a-SiO$_2$ with F at an areal density of 4.1 × 10¹⁴ cm⁻², etch step (*O)SiF3 + COF2(g) → *OCOF + SiF4(g) (COF2 breaking the last Si-O back bond; once the site has reacted with 1 HF), initial d(Si-F) = 1.56, 1.57, 1.57 Å and d(Si-O) = 1.61 Å at the reacting Si, 1.61 Å bond broken, cell area 1.45 nm² | rev-vdW-DF2//r²SCAN+rVV10 (remark: not checked against measurements; one patch of a glass that a learned potential made; one site of one small amorphous model; the surface is metastable, as it has a lower form) | pre-reaction adsorption energy (negative = favorable) -0.19 eV | relative energy of the separated products (separated reactants = 0) -0.31 eV | ΔE on going from isolated reactants to isolated products at the preferred site among those tested -0.38 eV | reaction energy before product desorption (relative to isolated reactants) -0.64 eV | E$_{des}$ of the gaseous product 0.34 eV
otherwise H-passivated Si(001)-2×1 surface with rebonded SB steps, reaction AsH3(g) → AsH2* + H* (dissociative adsorption) at the two atoms of the upper terrace's last dimer (bare Si and bare Si), cell cross-section 4.73 nm² parallel to the surface | HSE06-D3(BJ)//r²SCAN+rVV10 (remark: not checked against measurements) | adsorption energy prior to reaction, negative for binding -0.81 eV | reaction energy with the separated reactants as the zero of energy, to the product -2.57 eV